DFT results

[binary-encounter-Bethe (BEB) theory on Hartree-Fock orbitals with an ωB97M-V threshold] gaseous Ru(tBu-dad), name: (1,4-di-tert-butyl-1,4-diazabutadiene)ruthenium (remark: not checked against measurements; its ionization threshold is unsure; Hartree-Fock's electronic state may differ from DFT's; a ground state's spin is unsure): electron-impact ionization rate coefficient (Maxwellian electrons, kT = 2 eV) = 2.7e-15 m³/s, electron-impact ionization rate coefficient (Maxwellian electrons, kT = 3 eV) = 1.2e-14 m³/s, electron-impact ionization rate coefficient (Maxwellian electrons, kT = 5 eV) = 5.8e-14 m³/s, electron-impact ionization rate coefficient (Maxwellian electrons, kT = 10 eV) = 2.6e-13 m³/s
[ωB97M-V//ωB97X-D3(BJ)] gas-phase dissociative electron attachment e⁻ + LaCp3 → LaCp2 + Cp⁻ (remark: not checked against measurements): thermochemical threshold energy at 0 K = 2.60 eV
[a mean-field microkinetic model on RPBE//rev-vdW-DF2 (worse than guessing on published processes)] thermal ALD of IrSi on Si-terminated IrSi(011) (axes b < a < c) from Ir(EtCp)(cod), then SiH3Cl, doses: 10 Pa for 2 s then 100 Pa for 10 s, with 5 s purges, cod: 1,5-cyclooctadiene (remark: this model missed its lab check; growth from the precursor alone may be false; the model has no sink for the precursor's carbon, so any that stays limits growth; some by-products' volatility is assumed; no growth of IrSi; that may be false, as this functional puts deposition too far uphill; not yet steady): net Ir growth per cycle (100 °C) = 0.00 atoms/nm², net Si growth per cycle (100 °C) = 0.00 atoms/nm², net Ir growth per cycle (200 °C) = 0.00 atoms/nm², net Si growth per cycle (200 °C) = 0.010 atoms/nm²
[rev-vdW-DF2] reaction WH2Cp2* → WH2(Cp)* + (Cp)* on W(110) (remark: the barrier may be too low, as DFT didn't follow the whole path; the barrier may be far too high, as the path may not begin at the reactant's lowest pose; it probably has a faster way to split): W-C distance in the transition state (breaking bond) = 2.75 Å, magnitude of the transition state's imaginary frequency (rigid slab) = 48 cm-1, net Bader charge on the adsorbate in the transition state = -1.64 e, zero-point correction to the forward barrier = -0.04 eV